Simulation summary

GGA-PBEsol gives barium sulfite (P2₁/m, #11) a formation energy of -2.32 eV per atom. As measured, it has a formation enthalpy of -282.6 kcal/mol (298 K). WC gives W₂RuFe₃ (Ama2, #40) (+1% biaxial strain parallel to (010)) (remark: doubtful) a net magnetic moment of 0.33 μB per atom.